Computed values

| formula | space group | system | method | result | measured |
|---|---|---|---|---|---|
| ZrTiVN3 | P3m1 | +1.6% uniaxial strain along [1-100] | DFT (PBEsol) | DOS near E_F (about ±0.2 eV) 0.506 states/eV per atom; elastic strain energy 2.946 meV/atom; axial stress under uniaxial loading (tensile positive) 5.911 GPa | - |
| lonsdaleite (C) | - | - | r²SCANh | calculated E_g 4.25 eV | C (phase not stated): band gap 5.47 eV (300 K) |